Simulation summary

Compound & Symmetry & System & Functional & Remark & Result \\
\hline
Mg$_{5}$CdS$_{6}$ (magnesium cadmium sulfide) & C2/m & N$_\text{S}$, 8j site at (0.24, 0.17, 0.25) & DFT-HSE06 & - & transition level (−/+) above E$_{v}$ 0.44 eV; transition level (−/+) below E$_{c}$ 2.62 eV \\
Ti$_{2}$V$_{2}$C$_{3}$ (titanium vanadium carbide) & C2/m & neutral Vac$_\text{C}$, 2a site (0, 0, 0), C-rich conditions & DFT-r2SCAN & - & formation energy without structural relaxation 2.33 eV; change in net magnetic moment 0.0 Bohr magnetons \\
CaCrO$_{4}$ (calcium chromate(VI)) & I4$_{1}$/amd & La$_\text{Ca}$ & r2SCAN with HSE06 band edges & further charges may be stable; Its formation energy is below zero at every Fermi level, so either the crystal takes up this defect in bulk, or a competing phase that would limit it isn't listed & N$_{unpaired}$ (q = +1) 0.00; N$_{unpaired}$ (q = 0) 1 \\
MgSiP$_{2}$ (magnesium silicon diphosphide) & Pna2$_{1}$ & V$_\text{P}$, on the 4a site, fractional coordinates 0.1, 0.15, 0.4 & r2SCAN with HSE06 band edges & further charges may be stable & 300 K emission peak width (FWHM) for capture of a CBM electron by the +1 charge state 0.30 eV \\
rhombohedral indium(II) selenide & - & P$_\text{Se}$, on the 3a site, fractional coordinates 0, 0, 0.28 & r2SCAN+rVV10 with HSE06 band edges & - & N$_{unpaired}$ (q = 0) 1; N$_{unpaired}$ (q = -1) 0.00 \\
(101)-oriented ordered GaSb$_{0.5}$P$_{0.5}$ surface & I$\bar{4}$2d & half a plane of Sb termination above Ga, from the bulk band edges & DFT-r2SCAN & - & IP 4.7 eV \\
GaPSeS$_{3}$ & P1 & V$_\text{S}$, on the 1a site, fractional coordinates 0.36, 0.86, 0.26 & DFT-HSE06 & - & double donor level (+/2+) above E$_{v}$ 0.61 eV; double donor level (+/2+) below E$_{c}$ 2.52 eV; donor level (0/+) above E$_{v}$ 0.64 eV; donor ionization energy (0/+) 2.50 eV; acceptor ionization energy (−/0) 2.31 eV; acceptor level (−/0) below E$_{c}$ 0.82 eV \\
ZnMgPN$_{3}$ & Cmc2$_{1}$ & random solid solution & DFT-r2SCAN & - & mean first-shell distance R for Zn–N pairs 2.05 angstrom; mean first-shell distance R for Mg–N pairs 2.08 angstrom \\
La$_{4}$Zr$_{3}$O$_{12}$ (lanthanum zirconium oxide) & P$\bar{1}$ & (031)-oriented surface, La$_{4}$Zr$_{3}$O$_{12}$ termination above La$_{4}$Zr$_{3}$O$_{12}$, from the bulk band edges & DFT-HSE06 & - & electron affinity χ 0.5 eV \\
Ti2CN & P4/mmm & (100) surface, ending in half a plane of TiC over TiN & DFT-r2SCAN & - & E$_{vac}$ − E$_{F}$ 3.7 eV \\
orthorhombic lanthanum orthotantalate & - & vanadium incorporated on the Ta sublattice & r2SCAN with HSE06 band edges & The perfect crystal gains by a distortion that a defect or a carrier set off in the larger supercell, so it is probably unstable at 0 K, and these numbers are for the undistorted form & N$_{unpaired}$ (q = -3) 3 \\
zinc-blende ZnS & F-43m & vacancy of Zn next to interstitial H & DFT-HSE06 & - & binding energy of the complex (positive if bound) for E$_{F}$ at midgap 2.28 eV; binding energy of the complex (positive if bound) for E$_{F}$ at the CBM -0.06 eV; binding energy of the complex (positive if bound) for neutral pair from neutral constituents 3.53 eV \\